According to r2SCAN, TlBaBi$_{2}$Nb$_{3}$O$_{12}$ [R32] has a theoretical minimum direct energy gap of 3.85 eV.
According to HSE06, GaAlS$_{3}$ [R3m] has a theoretical minimum direct energy gap of 3.32 eV.